Computed values

We ran TASK on SbAsTe3 (Pnma) and found that its calculated band gap is 0.76 eV. We ran r2SCANh on pyrite-type GeN2 (Pa-3) and found that its calculated maximum gap around the Fermi energy is 3.712 eV and its calculated E_gap (HOMO-LUMO) is 3.712 eV.